Calculated properties

When the (001) surface plane of Ba2LaGaTe3Se2 (space group #46) is calculated with r²SCAN, the surface energy is 0.41 J m⁻². We ran r²SCAN on the (0001) surface plane of YHfN2Cl (space group #156) (remark: may be polar) and found that its surface energy is 0.40 J m⁻². We ran r²SCAN+rVV10 on the Lu-Nb-Os compound Lu3NbOs4 (space group #229) and found that its average volume per atom is 17.4 Å^3/atom. When the Ag-Au-Cd compound Ag4Au3Cd4 (space group #71) is calculated with r²SCAN, the enthalpy of formation is -0.13 eV/atom. When potassium molybdenum oxide (KMoO2) (space group #166) (temperature: 300) is calculated with r²SCAN+U, the Γ_4ph/Γ_total of heat-carrying phonons at room temperature (r2SCAN+U, BTE) is 26.1 % and the r2SCAN+U BTE phonon MFP at 50% thermal conductivity accumulation at room temperature is 22.6 nm. We ran r²SCAN with independent particles and HSE06's gap, where absorption reaches 1 per μm on Y3Zr9Pt9Au3Sb14As2 (space group #146) (remark: by direct transitions alone, 0.20 eV above the indirect gap) and found that its threshold energy hν for an absorption coefficient of 1 per micron is 1.26 eV. When CsCuTeS3 (space group #198) is calculated with r²SCAN+rVV10, the net magnetization is 0.00 μ_B/atom. We ran r²SCAN on the (102) surface of ScTaB4 (space group Immm) and found that its surface energy is 3.12 J m⁻². We ran Meep, on r²SCAN on Hf2Os3IrZn2 (space group Pn-3m) and found that its extinction ratio of the wire grid at 365 nm is 44.3 dB and its wire grid polarizer transmission (365 nm) is 61 %. When Ca2LaTaO6 (space group P21) is calculated with r²SCAN, the average volume per atom is 13.6 Å^3/atom. When Cs2Nd2(SeO3)(TeO3)I4 (space group #6) is calculated with HSE (remark: 4f levels left out), the calculated smallest direct band-gap energy E_g,dir is 4.32 eV and the calculated electronic band gap E_g with SOC included is 3.94 eV. When strontium aluminum tantalum oxide (Sr2AlTa3O11) (space group #167) is calculated with r²SCAN with the gap of HSE06, with independent particles, the largest principal refractive index in the long-wavelength limit is 2.12 and the single-oscillator energy E_0 is 8.9 eV. We ran HSE on SnSi (space group F-43m) and found that its calculated bandgap is 1.09 eV. When Y4CN (space group #74) is calculated with r²SCAN, the λ⟨ω²⟩ (r2SCAN, with any SOC correction) is 251 meV² and the logarithmic average phonon frequency ω_log is 22.1 meV. We ran HSE on BaSr2GaO4F (space group I4/mcm) and found that its 300 K lattice thermal conductivity (LTC) along a from the Peierls–Boltzmann equation using HSE06 is 2.26 W/m-K, its HSE06 phonon thermal conductivity in the b direction at room temperature from Boltzmann transport theory is 2.26 W/m-K, its lattice part of the thermal conductivity parallel to c at room temperature (Boltzmann transport theory, HSE06 hybrid DFT) is 2.49 W/m-K, its mean free path above which phonons carry half of the heat at room temperature (Boltzmann transport, HSE06) is 11.8 nm, its mean phonon thermal conductivity κ_ph at room temperature for isotopically pure material (Boltzmann transport, HSE06) is 2.34 W/m-K and its four-phonon scattering fraction for heat-carrying phonons at room temperature (BTE, HSE06) is 11.0 %. We ran r²SCAN on CdGaSbS (space group #24) and found that its enthalpy of formation is -0.41 eV/atom.